First-principles data

Q: What does r2SCAN give for a vacancy of P next to interstitial H in zinc-blende InP [F-43m] (charge +2, C3v symmetry, local vibrational mode: the highest of 2, mainly a stretch of In-H)?
A: The harmonic frequency is 1354 cm^-1, the harmonic vibrational frequency (64-site supercell, single k-point) is 1348 cm^-1 and the harmonic frequency with the defect's H replaced by D is 962 cm^-1.